Calculated properties

rhombohedral Sb (R-3m), +1.12% shear strain between [1-100] and [0001]; PET-OMAD-S (machine-learned potential); lowest ω_opt(Γ) (< 0 if imaginary) 88.82 cm⁻¹
NaGaSTe (P-3m1), at the lattice parameters of InGaSTe; HSE06+D3(BJ); lowest ω_opt(Γ) (< 0 if imaginary) -82.27 cm⁻¹
Ir2GaAl (P4/mmm); DFT (PBEsol); lowest ω_opt(Γ) (< 0 if imaginary) 90.97 cm⁻¹; e-ph resistivity at 300 K (I ∥ ab) 8.233 μΩ·cm; phonon-limited electrical resistivity ρ_c at 300 K 9.633 μΩ·cm; λ_ep 0.168; electron MFP at 300 K 32.47 nm
HfZrAu8 (P4/m); DFT (PBEsol); lowest ω_opt(Γ) (< 0 if imaginary) 54.83 cm⁻¹
half-Heusler ScPtSb, -3% (110) biaxial strain; r2SCAN meta-GGA; lowest ω_opt(Γ) (< 0 if imaginary) 153.8 cm⁻¹; orientation-averaged phonon thermal conductivity at 300 K 14.54 W/(m K); average lattice thermal conductivity of the isotopically pure crystal at 300 K 14.65 W/(m K)
N (P42/mnm), at 2 GPa; CHGNet 0.3.0+D3(BJ) (machine-learned potential); lowest ω_opt(Γ) (< 0 if imaginary) -46.98 cm⁻¹
MnCo4InGa2 (Pmmm); r2SCAN meta-GGA (remark: doubtful); lowest ω_opt(Γ) (< 0 if imaginary) 73.27 cm⁻¹
Mg2HgZnS4 (P3m1), at 4 GPa; r2SCAN meta-GGA; lowest ω_opt(Γ) (< 0 if imaginary) 21.42 cm⁻¹; ε_∞ (isotropic average) 5.032; isotropically averaged refractive index n(λ → ∞) 2.243